First-principles data

We ran r2SCAN meta-GGA on Sc4CoIr2 [R-3m] (remark: metallic, and in good metals electrons carry most of the heat) and found that its K/G is 2.46, its longitudinal wave speed c_L is 4.72 km/s, its transverse elastic wave velocity v_t is 2.43 km/s, its average acoustic velocity is 2.72 km/s, its T_Debye is 307 K and its κ_min is 0.77 W/mK.
When Cs2CuCmCl6 [Fm-3m] is calculated with r2SCAN+rVV10, the conduction-band density-of-states effective mass is 24 m0, the conduction-band effective DOS at 300 K is 2.9e+21 cm^-3, the ΔE to next CB (same spin) is 0.15 eV, the effective mass of holes is 2.9 m0, the m*_DOS,h is 14 m0 and the N_V (300 K) is 1.3e+21 cm^-3.
When Rb₂ReBr₄F₂ [C2/m] is calculated with r2SCAN+rVV10 shifted to the HSE06 gap, the 589 nm index of refraction with vibration direction approximately normal to (100) is 1.69, the n (λ = 589 nm, E at 14° to c) is 1.94 and the refractive index n at 11° from [010] (λ = 589 nm) is 1.95.
We ran r2SCAN+rVV10 on Sr₆PdBi₂ [P6̄2m] and found that its formation enthalpy is -0.72 eV atom⁻¹.
When ScMg₂Au₃ [P3̄m1] is calculated with r2SCAN meta-GGA, the elastic constant C11 is 156 GPa, the elastic constant C12 is 76.2 GPa, the elastic constant C13 is 64.6 GPa, the elastic constant C33 is 174 GPa, the elastic constant C44 is 30.1 GPa and the elastic constant C14 is 13.5 GPa.
We ran r2SCAN meta-GGA on ScMoAl [Amm2] and found that its CIE 1976 lightness is 80, its a* coordinate in CIELAB color space is 0.00, its color parameter b* is 0.00 and its CIE 1976 a,b chroma is 1.
When MgRh₂Ge [Fm3̄m] is calculated with r2SCAN meta-GGA, the imaginary part of the interband dielectric function at 0.5 eV is 11, the imaginary part of the interband dielectric function at 0.75 eV is 21, the imaginary part of the interband dielectric function at 1 eV is 24, the imaginary part of the interband dielectric function at 1.25 eV is 21, the imaginary part of the interband dielectric function at 1.5 eV is 18 and the imaginary part of the interband dielectric function at 2 eV is 15.
When Mn₂TiSnO₆ [R3] is calculated with r2SCAN+U, the average electron effective mass is 1.60 m0.
We ran r2SCAN meta-GGA on CsMg₂Zn₂P₃ [Pmmm] and found that its b-axis electron effective mass is 0.20 m0, its effective mass of electrons along the crystallographic c axis is 0.38 m0 and its electron effective mass along the a axis is 0.44 m0.
When C₁₁H₈Br₂ [P2₁] is calculated with r2SCAN+rVV10, the b-axis hole mass m_h,b is 2.9 m0, the hole effective mass m_h* at 16° from the (001) normal is 8.0 m0 and the hole effective mass at 16° from the a axis is 8.3 m0.
When schneiderhöhnite (Fe₄As₅O₁₃) is calculated with r2SCAN+U shifted to the HSE06 gap, the 589 nm refractive index along an indicatrix axis inclined at 26° to a is 2.20, the n (λ = 589 nm, E at 36° to c) is 2.24 and the refractive index n at 49° from [010] (λ = 589 nm) is 2.27.
We ran r2SCAN+U+rVV10 on MnFeCl4 [C2/m] and found that its mean Mn spin moment together with the spin it induces in its surroundings is 5 μB and its mean Fe spin moment together with the spin it induces in its surroundings is 4 μB.